TiNbCo4 (F-43m)
functional: GGA-PBEsol
average DOS within approximately ±0.2 eV of the Fermi level: 1.511 states/eV per atom

Zn2Cd3Hg3Se2Te6 (P1, No. 1)
functional: HSE
calculated lowest direct bandgap: 0.843 eV